GGA-PBE predicts that tantalum arsenide (TaAs) (Fm$\bar{3}$m, cubic) has a density of states within about 0.2 eV of the Fermi level of 0.761 states/eV per atom, a mean Fermi velocity of 6.271 10⁵ m/s, a shear modulus (Hill average) of 46.88 GPa and a Young's modulus (Hill average) of 127.8 GPa.
HSE predicts that a 2D sheet of molybdenum diselenide (MoSe$_2$) (+0.5% uniaxial strain in its plane, at right angles to a shortest lattice vector) has an ionization potential of 5.71 eV.